gas-phase dissociative electron attachment e⁻ + 4-NCC6H4NH2 → C7H4N⁻ (SMILES N#Cc1cc[c]cc1) + NH2, parent molecule: 4-aminobenzonitrile | B2GP-PLYP-D3(BJ)//ωB97X-D3(BJ) (remark: not checked against measurements) | 0 K thermochemical threshold energy: 2.76 eV